Calculated properties

TiPt (P4/mmm), neutral Pt vacancy, 32-atom cell, Ti-rich by DFT (PBEsol) => E_f 1.72 eV
BaMg4Ge3 (P4/mmm), neutral Ba_i defect, relative to the pure elements, supercell of 32 atoms by DFT (LDA) (remark: doubtful: it includes the strain energy of another functional's geometry) => E_f 1.33 eV